Task: estimate the r2SCAN molecular dynamics result for the recoil ejection of Cu from the surface of surface obtained by adding 3.9 Cl atoms per nm² to bare Cu(100) (surface-normal outward recoil, Er = 5.417 eV, Cu with 8 Cu-Cu / 1 Cu-Cl bonds to the surface, 1.69 Å below the topmost atom, lateral cell 1.01 nm², 0 K, one trajectory).
Answer: kinetic energy of the Cu along the normal (at 14.24 fs) 4.91 eV, kinetic energy of the Cu along the normal (at 26.28 fs) 4.06 eV, kinetic energy of the Cu along the normal (at 42.24 fs) 3.11 eV, kinetic energy of the Cu along the normal (at 60.02 fs) 2.35 eV, kinetic energy of the Cu along the normal (at 80.7 fs) 1.63 eV and kinetic energy of the Cu along the normal (at 105.93 fs) 0.99 eV